Computed values

Q: What does r²SCAN give for orthorhombic VZn₂ (Cmcm, orthorhombic)?
A: The largest spin magnetic moment in an atom-centered sphere is 1.53 Bohr magnetons.